DFT results

compound  system  method  ground-state Bader charge of Se [e]  Δq_Bader(Se) relative to the pristine bulk [e]
2H-tungsten diselenide  substitutional Re on the W site, 2H polytype, at the measured lattice, charge +1, atom: Se with 1 Re at 2.51 Å and 2 W at 2.52 Å, 2.5 Å from the defect  r2SCAN  -0.44  0.10